DFT results

crystal	space group	case	theory	remark	result
FeSi-type RuSi	P213	Sn on Si's site	HSE06 hybrid DFT	-	shortest Sn–Ru separation, defect charge 0 2.50 angstrom; off-center displacement of Sn (charge state 0) 0.07 angstrom; shortest Sn–Ru separation, defect charge -1 2.52 angstrom; off-center displacement of Sn (charge state -1) 0.03 angstrom
AlI adsorbed on Al-terminated theta-CuAl2(001)	-	-	RPBE//rev-vdW-DF2	the same calculation in rev-vdW-DF2 missed its lab check	E_ads (negative if bound) -1.51 eV; formation energy (reference species: Al(s), HI(g), H2(g)) -1.11 eV